{"formula": "Ca₂ScTaO₆", "sg": "Fm3̄m, #225", "xc": "r2SCAN meta-GGA", "formation enthalpy [eV atom⁻¹]": -3.36}
{"formula": "MgThI₂Br₄", "sg": "C2/m, #12", "xc": "BEEF-vdW", "V/N [Å³/atom]": 42.3}
{"formula": "NiPd₄Al₅", "sg": "P4/mmm, #123", "case": "using the NiCu₄Al₅ cell parameters", "xc": "DFT (PBEsol)", "bulk resistivity at room temperature [μΩ-cm]": 6.3}
{"formula": "Zr₃O₂S", "sg": "P6₃/mmc, #194", "xc": "r2SCAN meta-GGA", "formation enthalpy [eV atom⁻¹]": -2.20}
{"formula": "SrCaPt₃Zn", "sg": "R3m, #160", "case": "at p = 20 GPa", "xc": "HSE06 hybrid DFT", "remark": "without LO-TO splitting", "maximum zone-center phonon frequency (no LO-TO splitting) [cm⁻¹]": 300}
{"formula": "SrRh₂B₂N", "sg": "I4/mmm, #139", "xc": "DFT-LDA", "V/N [Å³/atom]": 12.1}
{"formula": "VSeBr", "sg": "P21/m", "xc": "rVV10", "V/N [Å³/atom]": 23.5}
{"formula": "In₂Al₂AsSb₃", "sg": "R3m, #160", "xc": "MACE-MPA-0 (machine-learned potential)", "lowest ω_opt(Γ) (< 0 if imaginary) [cm⁻¹]": 30.49}